Computed values

1. free-standing SnO₂(110) thin film (rutile, P42/mnm, 4 cation layers), 2×1 in-plane cell, uptake of 2 HF per face per 43 Å²: r²SCAN+rVV10 (remark: not checked against measurements) mean cation–fluorine bond length for 1-fold coordinated surface fluorine 1.96 Å, avg. Bader charge of surface F (1-fold cation-coordinated) -0.73 e, mean cation–O bond length for 3-coordinate O at the surface 2.07 Å, average Bader charge of 3-fold coordinated surface O -1.29 e, mean bond distance from surface OH to its 2 neighbouring cations 2.10 Å, mean net Bader charge of OH bridging 2 cations at the surface -0.60 e
2. free-standing (010) slab of polar orthorhombic (Pca21) HfO₂ with 2 cation layers, c as the polar axis, 2 O removed from each side per 26 Å² cell, 2 F added for every O removed: r²SCAN+rVV10 (remark: not checked against measurements; it may have no barrier to the lower form; only metastable) mean cation–fluorine bond length for 1-fold coordinated surface fluorine 1.88 Å, avg. Bader charge of surface F (1-fold cation-coordinated) -0.64 e, mean cation–O bond length for 4-coordinate O at the surface 2.17 Å, average Bader charge of 4-fold coordinated surface O -1.34 e